First-principles data

Crystal; Space group; Case; Method; Work function [eV]
(001)-oriented monoclinic Sb1 Sc5 Te5 surface; C2/m, #12; ScTe-terminated, with ScTe and ScSb beneath; r2SCAN+rVV10; 3.16
(110)-oriented orthorhombic Ba5 Mo1 O15 Ti4 surface; Cmmm, #65; terminated by O (out of BaO), with O (out of MoO2), Ba (out of BaO), TiO (out of TiO2) and BaO beneath; DFT (r2SCAN); 3.76
V3Zn2; I4/mmm; (101) surface, ending in Zn over V; DFT (r2SCAN); 4.16
(001)-oriented tetragonal C4 Hf4 Nb1 surface; I4/m, #87; C4 Hf4 Nb1-terminated, with C4 Hf4 Nb1 beneath; DFT (r2SCAN); 3.65